Computed values

Ru4AlGe5 in Amm2, orthorhombic by DFT (r2SCAN) -> mean Ge–neighbor distance (14 nearest neighbors) 2.832 Å